DFT results

r2SCAN + T-matrix and Boltzmann transport predicts that Si on Se's site in zinc-blende ZnSe [F-43m] (neutral, 2 unpaired electrons, 1e20 defects/cm³) (remark: this method missed its lab check; leaves out scattering by the defect's spin or reorientation; rough, as its electronic state depends on the k-points) has a mean phonon scattering rate at 0.5 THz due solely to defect-induced IFC changes of 1.4 ns⁻¹, a mean phonon scattering rate at 1 THz due solely to defect-induced IFC changes of 160 ns⁻¹, a mean phonon scattering rate at 1.5 THz due solely to defect-induced IFC changes of 57 ns⁻¹, a mean phonon scattering rate at 2 THz due solely to defect-induced IFC changes of 48 ns⁻¹ and a mean phonon scattering rate at 3 THz due solely to defect-induced IFC changes of 35 ns⁻¹.
PBEsol (partly with r2SCAN force constants) + T-matrix and Boltzmann transport gives Ce on In's site in ZnInGaO4 [R3m] (ordered model, charge +1, no free-carrier scattering, 1e20 defects/cm³) (remark: the same calculation in r2SCAN missed its lab check on dopants that give free carriers; the defect's scattering is probably a little low; the real, disordered material conducts heat much less well) a mean phonon scattering rate at 0.5 THz due solely to defect-induced IFC changes of 0.011 ns⁻¹, a mean phonon scattering rate at 1 THz due solely to defect-induced IFC changes of 0.16 ns⁻¹, a mean phonon scattering rate at 1.5 THz due solely to defect-induced IFC changes of 0.84 ns⁻¹, a mean phonon scattering rate at 2 THz due solely to defect-induced IFC changes of 2.4 ns⁻¹, a mean phonon scattering rate at 3 THz due solely to defect-induced IFC changes of 20 ns⁻¹ and a mean phonon scattering rate at 4 THz due solely to defect-induced IFC changes of 40 ns⁻¹.
r2SCAN + T-matrix and Boltzmann transport gives a substitutional B impurity at the O site in bixbyite In2O3 [Ia-3, cubic] (q = +5, B relaxed into a vacancy–B_i-like complex, phonon–electron scattering omitted, n_def = 1 × 10^20 cm^-3) (remark: this method missed its lab check on dopants that give free carriers; the defect's scattering is probably a little low) a mean phonon scattering rate at 0.5 THz due solely to defect-induced IFC changes of 0.36 ns⁻¹, a mean phonon scattering rate at 1 THz due solely to defect-induced IFC changes of 6.0 ns⁻¹, a mean phonon scattering rate at 1.5 THz due solely to defect-induced IFC changes of 34 ns⁻¹, a mean phonon scattering rate at 2 THz due solely to defect-induced IFC changes of 130 ns⁻¹, a mean phonon scattering rate at 3 THz due solely to defect-induced IFC changes of 200 ns⁻¹ and a mean phonon scattering rate at 4 THz due solely to defect-induced IFC changes of 180 ns⁻¹.